Calculated properties

PET-OMat-S (machine-learned potential) run on tetragonal La2NiInC (P4/mmm) finished: compression modulus = 76 GPa
MACE-MPA-0 (machine-learned potential) run on orthorhombic HgZn3STe3 (Amm2) finished: compression modulus = 45 GPa
GGA-PBEsol run on ScZr2N (Cmmm) finished: compression modulus = 110 GPa
HSE run on Zr3W3Ge2Si (P-62m) finished: compression modulus = 191 GPa
rVV10 run on triclinic NbS2F2 (P-1) finished: compression modulus = 42 GPa
PET-MAD-S 1.6 (machine-learned potential) run on Ag2ZnGeTe4 (I-42m) finished: compression modulus = 45 GPa
GGA-PBEsol run on tetragonal Ti2Al3 (P4/m) finished: compression modulus = 116 GPa
GGA-PBEsol run on orthorhombic SnSbSe (Pmn2_1) finished: compression modulus = 44 GPa
PBEsol+D3(BJ) run on Cs2AlH5 (P4/mmm) finished: compression modulus = 23 GPa
PET-MAD-S 1.6 (machine-learned potential) run on Al4NAs2Sb (I-4) finished: compression modulus = 82 GPa
MACE-MPA-0 (machine-learned potential) run on tetragonal K2CdTiO4 (I-4) (remark: doubtful: it relaxed to a cell whose proportions differ from the given one's by over 8%) finished: compression modulus = 40 GPa
GGA-PBEsol run on TaVC2 (Pmmn) finished: compression modulus = 326 GPa
PET-OMAD-S (machine-learned potential) run on tetragonal Ti3Mo2Rh (P4/mmm) finished: compression modulus = 173 GPa
HSE run on tetragonal Na3TaSe4 (I-42m) finished: compression modulus = 20 GPa
PET-OMAD-S (machine-learned potential) run on monoclinic SrBa2PbTeSe3 (Pm) finished: compression modulus = 39 GPa
HSE run on monoclinic Sr5N2S2 (C2/m) finished: compression modulus = 52 GPa